Calculated properties

RPBE on r2SCAN geometries predicts that W-site Be in amorphous W36Si14N50 (averaged over sites) (remark: not checked against measurements; a learned potential made the glass; some hops don't start from their lowest state; some hops differ from the host atom's; other atoms move most in some hops; sites were chosen for an easy hop of the host's atom) has a vacancy-hop activation energy relative to W self-diffusion (migration barrier difference minus binding energy) of -0.87 eV.